First-principles data

compound	symmetry	system	functional	remark	result
a-SiO2 with one OH per six Si and one extra Co atom	-	mean over cells' lowest sites	DD-PBE0 on r²SCAN geometries	not checked against measurements; the glass is a bond-switching model	E(2+/0) - E_VBM 5.79 eV
zinc-blende GaAs	F-43m	Ga on As's site next to Si on As's site, in its lowest form at each charge	r2SCAN	the spin is unsure	E(0/-) - E_VBM 0.20 eV; pressure dependence of the (0/-1) level above E_V, d(E_T − E_V)/dP 1 meV/GPa; d[E_C − ε(0/-1)]/dP 110 meV/GPa
β-gallium oxide	-	Re_Ga center, on the Ga site with 6 O neighbours at a mean 2.00 Å, net spin 0 μB at charge +4 and 1 μB at charge +3, in a metastable form at charge +4	DD-r²SCAN	-	E(4+/3+) - E_VBM 0.87 eV; E_CBM - E(4+/3+) 4.67 eV
monoclinic IGZO	P2/m, #10	v_In–Ga_Zn center, with its cations ordered, on the In site with 6 O neighbours at a mean 2.19 Å, net spin 1 μB at charge -1 and 0 μB at charge -2	r2SCAN	this method missed its lab check	E(-/2-) - E_VBM 0.45 eV; E_CBM - E(-/2-) 1.34 eV
MgZn7Se8	F-43m	interstitial Au, an ordered alloy	G₀W₀@r²SCAN + r²SCAN relaxation energies	a lower state may be missing; spin-orbit coupling matters here, and is left out; less sure for a partly filled d or f shell; a charge may not be stable; the host's gap may be too narrow; not converged with the cell's size; not checked against measurements	E(0/-) - E_VBM 2.69 eV
tetragonal BaTiO3	P4mm	Se on O's site, on the 1b site with 2 Ti neighbours at a mean 2.05 Å	DD-RSH-CAM	the perfect host is probably unstable at 0 K	E(4+/2+) - E_VBM 1.79 eV; E_CBM - E(4+/2+) 2.53 eV; E(2+/0) - E_VBM 2.04 eV; E_CBM - E(2+/0) 2.28 eV
diamond cubic silicon	-	Zn_Si–Pt_Si center, in its lowest form at each charge	DD-r²SCAN	-	E(0/-) - E_VBM 0.91 eV; pressure dependence of the (0/-1) level above E_V, d(E_T − E_V)/dP 12 meV/GPa; d[E_C − ε(0/-1)]/dP -29 meV/GPa
free-standing 2H-WS2 monolayer containing Ni_W beside V_S	-	-	dielectric-dependent range-separated hybrid r²SCAN	such values missed their lab check	E(+/0) - E_VBM 0.67 eV; E_CBM - E(+/0) 2.26 eV; CTL (+1/0) w.r.t. vacuum -5.76 eV; E(0/-) - E_VBM 1.90 eV; E_CBM - E(0/-) 1.03 eV; CTL (0/-1) w.r.t. vacuum -4.53 eV